Computed values

HSE06+SOC gives valence-band holes in Bi₃TaO₇ [No. 2] a Seebeck coefficient S at T = 300 K and doping concentration 1e+18 cm⁻³ of 597 μV K⁻¹, a Seebeck coefficient S at T = 300 K and doping concentration 1e+19 cm⁻³ of 402 μV K⁻¹, a Seebeck coefficient S at T = 300 K and doping concentration 1e+20 cm⁻³ of 223 μV K⁻¹ and a Seebeck coefficient S at T = 300 K and doping concentration 1e+21 cm⁻³ of 72 μV K⁻¹.

HSE06+SOC gives holes in Ba(OH)2·H2O [Pmc21] a Seebeck coefficient S at T = 300 K and doping concentration 1e+18 cm⁻³ of 724 μV K⁻¹, a Seebeck coefficient S at T = 300 K and doping concentration 1e+19 cm⁻³ of 526 μV K⁻¹, a Seebeck coefficient S at T = 300 K and doping concentration 1e+20 cm⁻³ of 332 μV K⁻¹ and a Seebeck coefficient S at T = 300 K and doping concentration 1e+21 cm⁻³ of 168 μV K⁻¹.

HSE06+SOC gives conduction electrons in Ca₂B₂O₅ [No. 14] a Seebeck coefficient S at T = 300 K and doping concentration 1e+18 cm⁻³ of -409 μV K⁻¹, a Seebeck coefficient S at T = 300 K and doping concentration 1e+19 cm⁻³ of -218 μV K⁻¹ and a Seebeck coefficient S at T = 300 K and doping concentration 1e+20 cm⁻³ of -71 μV K⁻¹.

HSE06+SOC predicts that conduction electrons in AgZn₂GaSe₄ [No. 6] has a Seebeck coefficient S at T = 300 K and doping concentration 1e+18 cm⁻³ of -241 μV K⁻¹, a Seebeck coefficient S at T = 300 K and doping concentration 1e+19 cm⁻³ of -84 μV K⁻¹ and a Seebeck coefficient S at T = 300 K and doping concentration 1e+20 cm⁻³ of -25 μV K⁻¹.